Calculated properties

Formula, Space group, Case, Method, Remark, Enthalpy of formation [eV atom⁻¹]
La2ZnCrO6, R-3, -, r2SCAN+rVV10, doubtful: it includes the strain energy of another functional's geometry, -2.96
InLaGa, P-62m, -, DFT-r2SCAN, -, -0.67
Zr3TiV8N4, I4mm, -, DFT-PBEsol, -, -0.96
Mg4AlSn, P4/mmm, -, MS-B86bl, doubtful: it includes the strain energy of another functional's geometry, -0.01
TiAgCuAl, P4mm, -, DFT-PBEsol, -, -0.17
Ba5CaMg4, P4/mmm, -, r2SCAN+SOC, doubtful: it includes the strain energy of another functional's geometry, -0.03
Ta2Nb3Pt, Cmmm, -, DFT-r2SCAN, -, -0.25
Mo3IrPtAl3, P3, -, DFT-PBEsol, -, -0.25
Y6C3BrCl5, Cm, -, r2SCAN+D3(BJ), -, -1.87
BaSb2P, C2/m, -, DFT-PBEsol, -, -0.52
β′-Mg9Si5, -, -, optPBE-vdW, doubtful: it includes the strain energy of another functional's geometry, -0.14
ZrTi2Fe3, P4/mmm, -, DFT-HSE06, doubtful: it includes the strain energy of another functional's geometry, 0.11
Y6AsBi2Sb3, C2, -, SevenNet-l3i5 (machine-learned potential), -, -1.12
CaYPt4In2, P-6m2, -, BEEF-vdW, doubtful: it includes the strain energy of another functional's geometry, -0.81
RbLaTl2Br6, R3, -, rVV10, doubtful: it relaxed to a cell whose proportions differ from the given one's by over 8%, -1.72
hafnium tritelluride (HfTe3), P21/m, -, BEEF-vdW, -, -0.58
Hf2VSe3Te3, Cm, "ultrathin sheet, 1-layer", r2SCAN+D3(BJ), -, -0.93
InAl4P5, Cm, -, PET-OMAD-S+D3(BJ) (machine-learned potential), -, -0.44
Al5NAs4, Cm, -, DFT (LDA), doubtful: it includes the strain energy of another functional's geometry, -0.59
LaFe2Si, R-3m, -, PET-OMat-S (machine-learned potential), -, -0.36
BaIn2Te4, P4/nbm, -, MS-PBEl, doubtful: it includes the strain energy of another functional's geometry, -0.84
TaMo3ReS10, Cm, "sheet, 1 layer", vdW-DF-cx, doubtful: it includes the strain energy of another functional's geometry, -1.02
V5Sb4, I4/m, -, PET-OMat-S (machine-learned potential), -, -0.13
CaBiO3, P21/c, -, DFT-PBEsol, -, -1.91